Simulation summary

formula & symmetry & case & theory & result \\
\hline
Na4HgNiO3 & P4/mmm & - & r²SCAN & formation energy -1.13 eV per atom \\
MnPo2 & Pa-3 & - & r2SCAN+rVV10 & largest atomic moment 4.37 μB; magnetisation 0.00 T; size of the spin polarisation at Fermi level 0.00 %; lead of parallel spins over the best other order -102 meV per magnetic atom \\
Fe11CuAl22 & P4mm & - & r²SCAN & formation energy -0.24 eV per atom \\
ScBe3AlC3 & R3m & - & r²SCAN & volume 9.1 Å³ per atom \\
B2O3-I & - & - & G0W0@r2SCAN & least direct gap by G0W0 from r2SCAN 10.56 eV; excess of the least direct gap over the band gap by G0W0 from r2SCAN 0.26 eV \\
chalcopyrite MgSnAs2 & - & - & HSE06 & calculated band gap 1.30 eV \\
Sc2Ga3N5 & P2/m & - & r²SCAN & density 5.34 g/cm³; energy above competing phases 208 meV/atom; cohesive energy 5.11 eV/atom \\
TiMn3RuP4 & P2_1/m & - & r2SCAN+rVV10 & largest atomic moment 2.73 μB; magnetisation 0.00 T; size of the spin polarisation at Fermi level 0.00 %; lead of parallel spins over the best other order -69 meV per magnetic atom \\
Tl3PbNi4O14 & R-3m & - & r²SCAN & density 8.78 g/cm³; energy above competing phases 94 meV/atom; cohesive energy 3.87 eV/atom \\
Ti2MoMn & Fm-3m & - & PBEsol & volume 14.2 Å³ per atom \\
CaBiSiO4Cl & P2/c & - & HSE06 & calculated band gap 3.89 eV \\
NiFe2SiO6 & Cmcm & - & r2SCAN+U & calculated least direct gap 1.26 eV \\
MoMn4Ru3 & P-6m2 & - & r²SCAN & bulk modulus 171 GPa \\
SnIrS4 & P2/m & - & r2SCAN+rVV10 & calculated band gap 0.31 eV \\
Lu4TiN5 & I4/m & (001) surface plane & r²SCAN & surface energy 1.24 J/m² \\
Zr3Cd2B4 & R3m & - & r²SCAN & density 7.03 g/cm³; energy above competing phases 20 meV/atom; cohesive energy 5.62 eV/atom; states at Fermi level 0.26 per eV per atom \\
K2SiC23N(PF6)F6 & P1 & - & r2SCAN+rVV10 & volume 11.7 Å³ per atom \\
InTaS4 & P4_122 & - & r2SCAN+rVV10 & density 4.93 g/cm³; energy above competing phases 138 meV/atom; cohesive energy 4.69 eV/atom \\
CrAgAl2 & Pm & - & r²SCAN & volume 15.7 Å³ per atom \\
ZrWO4 & P2_1/c & - & r²SCAN & formation energy -2.90 eV per atom \\
Sc2Mn5 & P1 & - & r²SCAN & density 5.11 g/cm³; energy above competing phases 20 meV/atom; cohesive energy 3.56 eV/atom; states at Fermi level 0.77 per eV per atom \\
LiBaAs & P-6m2 & - & HSE06 & calculated least direct gap 1.22 eV \\
MoTcBr7 & P1 & - & r2SCAN+rVV10 & largest atomic moment 1.98 μB; magnetisation 0.00 T; lead of parallel spins over the best other order -74 meV per magnetic atom \\
Lu3Cr2Si3 & Cmcm & - & r²SCAN & calculated band gap 0.00 eV \\